crystal & symmetry & case & experimental value & functional & remark & result \\
\hline
monoclinic PdPtSi₂ & P2₁/m, No. 11 & - & - & PBE & - & calculated density 9.754 g/cc; average nearest-neighbor distance 2.445 Å; cell length a 5.616 Å; unit cell dimension b 3.587 Å; unit-cell edge length c 6.046 Å; interaxial angle β in the conventional cell 90.15 degrees \\
Sn2ZrNbO6 & R3m & - & - & MACE-MPA-0 (machine-learned potential) & - & bulk modulus K 94 GPa \\
SnS₂ & - & nanosheet, εxx = +4%, other strain components zero, x ∥ shortest lattice vector & - & MACE-MPA-0 (machine-learned potential) & - & energy relative to the unstrained structure 12.84 meV per atom; uniaxial stress (tension positive) 2.437 N/m \\
alpha2-Ti₃Ga & - & uniaxially strained by +1.5% along [11-20], zero transverse strain & - & PBEsol & - & calculated bandgap 0.00 eV \\
rhombohedral RuMoN₂ & R-3m, No. 166 & - & - & PET-OMat-S (machine-learned potential) & - & lowest optical-branch frequency at the BZ center (negative for an imaginary mode) -319.2 cm^-1 \\
orthorhombic TaW₃O₈ & Pmmm, No. 47 & - & - & LDA & - & average DOS within approximately ±0.4 eV of the Fermi level 0.391 states/eV per atom \\
Cu3BrI2 & Cc & - & - & PET-MAD-S 1.6 (machine-learned potential) & - & Voigt–Reuss–Hill shear modulus 13.57 GPa; isotropic Young's modulus in the Voigt–Reuss–Hill (VRH) scheme 37.17 GPa; largest normal-mode wavenumber at the simulation cell's Brillouin-zone center 161.6 cm^-1; configurational energy (Imm2 ordering taken as zero) -0.242 meV per atom \\
LiHf5 & P-62m & - & - & PBEsol & - & formation energy per atom 0.17 eV/atom \\
rhombohedral RuCoNi₂Al₄ & R-3m, No. 166 & - & - & SevenNet-0 (machine-learned potential) & - & formation energy per atom -0.68 eV/atom \\
monoclinic SnSSe & P2/m, No. 10 & - & - & PBEsol & doubtful: it includes the strain energy of another functional's geometry & formation energy per atom -0.40 eV/atom \\
trigonal Ga₂PAs & P3m1, No. 156 & - & GaP0.5As0.5 (alloy, F-43m): smallest direct gap = 2.04 eV (polycrystal, 1e+17 carriers per cm³, 300 K, electroreflectance) & HSE06 & - & calculated smallest direct gap 1.504 eV \\
cubic MgCd₂TeO₆ & Fm-3m, No. 225 & - & - & SevenNet-l3i5 (machine-learned potential) & without LO-TO splitting & highest-frequency Γ mode without LO–TO splitting 808 cm^-1 \\